{"compound": "bixbyite In2O3", "space_group": "Ia-3", "system": "Mo on In's site next to interstitial F, charge +1, spin 1/2, on the In site with 6 O at a mean 2.19 Å, about C1 symmetry, nucleus: F with 1 Mo at 2.07 Å, 2 In at 2.21 to 2.37 Å and 2 O at 2.30 to 2.36 Å, part of the defect, 2.07 Å from the atom with the most spin", "method": "DD-PBE0 on HSE06 geometries", "isotropic ¹⁹F hyperfine coupling constant [MHz]": 8.12, "axial component b of the fluorine-19 hyperfine interaction (A∥ = a_iso + 2b) [MHz]": 21.6, "local spin population from Voronoi analysis [electrons]": 0.019}